Calculated properties

Calculations on an O atom (bonded to 1 In, 1 Ga and 1 Zn; 3.31 Å from the defect) at an O vacancy holding one H (charge +1; as H on metal; the missing O was bonded to 1 In, 1 Ga and 1 Zn; nearest metals Zn at 1.8 Å, In at 2.0 Å, Ga at 2.8 Å, Zn at 3.0 Å and Zn at 3.3 Å) in low-density amorphous InGaZnO<sub>4</sub> (5.24 g/cm³) with LAK on r2SCAN geometries (remark: such values missed their lab check; a learned potential made the glass; the structure isn't a minimum in HSE06) yield a ¹⁷O QCC (C_Q) of -3.63 MHz.